Computed values

LaCuOS [Cmme] was studied in DFT-r2SCAN, where its calculated E_g (direct) equals 1.635 eV. Experimentally, LaCuOS (ZrCuSiAs type, P4/nmm) has a band gap of 3.1 eV (direct).
Within DFT-HSE06, ordered Sc0.5Al0.5N [P3m1] (5 GPa) is found to have a calculated E_g (direct) of 4.500 eV.
Within BEEF-vdW, MgSnO3 [P21/m] (under uniaxial strain of -2.4% in the [010] direction) is found to have a calculated E_g (direct) of 2.356 eV.
Within RS-DDH, MgGa2GeN4 [I-42m] (uniaxial [001] strain of -1.5%, laterally clamped) is found to have a calculated E_g (direct) of 3.826 eV.
Within DFT-PBEsol, BaSe2 [I4/mcm] is found to have a calculated E_g (direct) of 1.312 eV.
Within GW (G₀W₀@r²SCAN), Sr4OSe3 [R-3m] is found to have a calculated E_g (direct) of 4.038 eV.
Within evGW@r²SCAN, LaGeTaO6 [P-31c] is found to have a calculated E_g (direct) of 6.499 eV.
Within SCAN+rVV10, GaPS2TeSe [P1] (in the unit cell of AlPS2TeSe) is found to have a calculated E_g (direct) of 1.933 eV.